Calculated properties

F2INbO4 [#1] by SevenNet-0+D3(BJ) (machine-learned potential) (remark: doubtful: the cell and its end members may not have kept one structure) -> IO2F–NbO2F mixing energy (Cc endmembers as reference) 1.471 meV atom⁻¹